MACE-MPA-0 (machine-learned potential) gives tetragonal WSi₂ (space group I4/mmm, #139) a lowest zone-center optical phonon frequency (negative if imaginary) of 243.3 cm^-1. PBE+D3(BJ) gives LaAlO₃ (space group P3m1, #156) (at the lattice parameters of GdAlO₃) a lowest zone-center optical phonon frequency (negative if imaginary) of 128.2 cm^-1. PBEsol predicts that Ga3PAs2 (space group I-4m2) has a lowest zone-center optical phonon frequency (negative if imaginary) of 70.63 cm^-1. PBEsol predicts that GaAlAs₂ (space group R3m, #160) (biaxially strained by -0.8% in the (0001) plane) has a lowest zone-center optical phonon frequency (negative if imaginary) of 51.80 cm^-1.